Simulation summary

Within r²SCAN-D4//ωB97X-D3(BJ), the gas-phase dissociative electron attachment e⁻ + ZnCl(OSiH3) → Zn(OSiH3)⁻ + Cl (remark: not checked against measurements) is found to have a 0 K thermochemical threshold energy of 2.37 eV.